Calculated properties

Within PBEsol, AgLiCdSiS<sub>4</sub> (space group I-4, #82) is found to have a bulk modulus K of 54 GPa. Within HSE06, Sr<sub>2</sub>CdSb<sub>2</sub> (space group Cmc2<sub>1</sub>, #36) is found to have a D<sub>calc</sub> of 5.176 g cm⁻³, an average nearest-neighbour interatomic distance of 3.068 Å, a lattice parameter along the a axis of 4.769 Å, a length of lattice vector b of 17.94 Å, a lattice constant c of 7.967 Å and an average distance from Sr to its 5 nearest neighbors of 3.368 Å. LaCuGe (space group P-6m2, #187) was studied in HSE06, where its average DOS within approximately ±0.2 eV of the Fermi level equals 0.458 states/eV per atom and its mean Fermi velocity ⟨v<sub>F</sub>⟩ equals 2.749 10⁵ m/s. Within PBEsol, Ni<sub>3</sub>Ag<sub>2</sub>AuIn<sub>6</sub> (space group R-3, #148) is found to have a cell volume per atom of 19.4 Å³ per atom. Within MACE-MPA-0 (machine-learned potential), LaHf2Cd3In6 (space group C2/m) (remark: without LO-TO splitting) is found to have a top zone-centre optical mode of 174 1/cm. Within PET-OMAD-S (machine-learned potential), TiNbAl<sub>2</sub> (space group Pmn2<sub>1</sub>, #31) is found to have a bulk modulus K of 125 GPa. LuTa2Ru3 (space group P4/mmm) was studied in HISS, where its calculated band gap E<sub>g</sub> equals 0.00 eV. Within revTPSS, Pb<sub>2</sub>AlTaO<sub>6</sub> (space group Fm-3m, #225) is found to have a direction-averaged hole mass m<sub>h</sub> (harmonic mean) of 0.429 m_0. Pt8Co2ZnHg (space group I4/mmm) was studied in MACE-MPA-0 (machine-learned potential) (remark: without LO-TO splitting), where its top zone-centre optical mode equals 207 1/cm. Within PBEsol, AgTaSe<sub>3</sub> (space group Cmcm, #63) is found to have a bulk modulus K of 83 GPa. Within r²SCAN+D3(BJ), GeGaSbSe (space group P3m1, #156) is found to have a calculated band gap E<sub>g</sub> of 0.51 eV. Within HSE06, Y2Co4AlGa3 (space group Amm2) (remark: without LO-TO splitting) is found to have a top zone-centre optical mode of 385 1/cm. Within r2SCAN, BaCu<sub>2</sub>InS<sub>4</sub> (space group I222, #23) is found to have a calculated band gap E<sub>g</sub> of 0.00 eV. Y2ScInN4 (space group P4/mmm) (+3% biaxial strain in the (001) plane, other dimensions held) was studied in r²SCAN+D3(BJ), where its E<sub>strain</sub> equals 29.47 meV/atom and its average in-plane stress (tensile positive) equals 10.81 GPa. Within r2SCAN, LaTi<sub>2</sub>Si<sub>2</sub>N (space group I4/mmm, #139) is found to have a heat of formation of -0.69 eV atom⁻¹. Within PET-OMat-S (machine-learned potential), Sc6GaN7 (space group R-3) is found to have a frequency of the lowest Γ-point optical mode (negative values denote imaginary frequencies) of 117.2 1/cm, a lattice thermal conductivity (κ<sub>xx</sub> + κ<sub>yy</sub> + κ<sub>zz</sub>)/3 at room temperature of 5.702 W m-1 K-1, a lattice thermal conductivity perpendicular to the c axis at room temperature of 5.618 W m-1 K-1, a c-axis lattice thermal conductivity at room temperature of 5.871 W m-1 K-1 and a directionally averaged lattice thermal conductivity at room temperature without isotope scattering of 5.706 W m-1 K-1. Within DSH, RbCsSc<sub>2</sub>S<sub>4</sub> (space group P-6m2, #187) is found to have a calculated band gap E<sub>g</sub> of 3.53 eV. Within HSEsol+SOC, Mo<sub>3</sub>SSe<sub>2</sub>Te<sub>3</sub> (space group P3m1, #156) is found to have an average DOS within approximately ±0.2 eV of the Fermi level of 0.250 states/eV per atom. Pd<sub>4</sub>Te<sub>3</sub>Se<sub>5</sub> (space group P3m1, #156) was studied in r2SCAN, where its D<sub>calc</sub> equals 7.590 g cm⁻³, its average nearest-neighbour interatomic distance equals 2.578 Å, its lattice parameter along the a axis equals 7.771 Å, its lattice constant c equals 5.034 Å, its average distance from Te to its 3 nearest neighbors equals 2.668 Å and its average distance from Se to its 3 nearest neighbors equals 2.569 Å. Within PET-MAD-S 1.6 (machine-learned potential), MgZn<sub>4</sub>Se<sub>5</sub> (space group R3m, #160) is found to have a cell volume per atom of 23.4 Å³ per atom. Within r2SCAN, CdHgZn<sub>5</sub>Se<sub>7</sub> (space group R3m, #160) is found to have a direction-averaged hole mass m<sub>h</sub> (harmonic mean) of 0.342 m_0. Ba<sub>2</sub>Au (space group Cmce, #64) was studied in PBEsol, where its average DOS within approximately ±0.2 eV of the Fermi level equals 0.840 states/eV per atom. Within r2SCAN, AlIn<sub>3</sub>GeO<sub>8</sub> (space group Cm, #8) is found to have a D<sub>calc</sub> of 5.999 g cm⁻³, an average nearest-neighbour interatomic distance of 1.947 Å, a lattice parameter along the a axis of 12.51 Å, a length of lattice vector b of 3.108 Å, a lattice constant c of 10.01 Å and a conventional unit-cell parameter β of 125.5 °. Hg6SeSTe4 (space group C2, no. 5) was studied in vdW-DF3-opt2, where its average electron effective mass equals 0.48 m_0.